We ran r2SCAN meta-GGA on monoclinic CePa$_{2}$Pu$_{3}$P$_{6}$ (cerium protactinium plutonium phosphide) in C2/m and found that its Pa–P nearest-neighbor distance is 2.81 Å, its Pu–P nearest-neighbor distance is 2.82 Å and its Ce–P nearest-neighbor distance is 2.89 Å.